First-principles data

compound	symmetry	case	functional	remark	result
CuMgLiSi	#216	-	DFT-PBE	-	formation energy -0.2 eV per atom
Rb<sub>2</sub>ZnBr<sub>4</sub> (rubidium tetrabromozincate)	#11	-	hybrid DFT (HSE06)	-	calculated least direct gap 4.92 eV
BaAg2(CN)4	I4/mmm	compare: mixture	RPBE against the same mixture	-	energy in RPBE above the mixture of its competing phases 236 meV per atom
Al<sub>4</sub>Ir<sub>3</sub>Mo	#229	-	DFT-PBE	-	magnetic moment 0.0 μB per atom
W2Re2Os2BeB2	Pbcn	-	DFT (r2SCAN)	-	magnetic moment 0.0 μB per atom
Au<sub>2</sub>CuMg<sub>3</sub>Ho<sub>3</sub>	#189	element: H	DFT (r2SCAN)	4f levels left out	mean binding energy of H in the voids 0.29 eV per atom; swelling on filling with H 0.3 %; H atoms taken up per formula unit 1; energy above rivals once filled with H 65 meV per atom; size of the change of volume for each H atom added 0.5 Å³
CrP (chromium monophosphide)	#62	-	DFT (r2SCAN)	-	magnetic moment 0.0 μB per atom
InRbGe<sub>2</sub>Te<sub>6</sub>	#1	-	r²SCAN+rVV10	-	volume 36 Å³ per atom
TcMnI<sub>2</sub>Br<sub>4</sub>	#1	-	r²SCAN+U	-	volume 33 Å³ per atom
WCrRe2B2	Fmm2	-	DFT (r2SCAN)	-	formation energy -0.3 eV per atom
NiAg<sub>2</sub>O<sub>4</sub>	#227	-	a learned potential, which relaxed it where DFT didn't	-	volume, as a learned potential alone relaxes it 11.77 Å³ per atom; formation energy, as a learned potential alone relaxes it -0.092 eV per atom; energy above rivals, as a learned potential alone relaxes it 364 meV per atom
LiGeBr<sub>3</sub>	#161	-	r²SCAN+rVV10	-	density 3.84 g/cm³; energy above competing phases 17 meV/atom; cohesive energy 3.04 eV/atom